| formula | symmetry | system | functional | ΔE vs. the undeformed cell [meV/atom] | mean in-plane stress σ<sub>∥</sub> (positive = tensile) [GPa] |
|---|---|---|---|---|---|
| tetragonal barium titanate | - | (110) biaxial strain, ε = -1% | MACE-MPA-0+D3(BJ) (machine-learned potential) | 2.351 | -2.951 |
| Ga<sub>6</sub>S<sub>5</sub>Se | Cm | (100) biaxial strain, ε = +1% | PBE+D3(BJ) | 0.773 | 0.677 |